Calculated properties

NbPt (space group Amm2), +1% uniaxial strain along [001], other dimensions held | SCAN+rVV10 | N(E) within ~0.2 eV of EF 0.810 states/eV per atom | E(ε) − E(0) 1.465 meV/atom | axial stress under uniaxial loading (tensile positive) 3.226 GPa
Hg2Al3GaSe4 (space group Cm) | DFT (PBEsol) | ⟨ε∞⟩ 7.678 | mean long-wavelength refractive index 2.771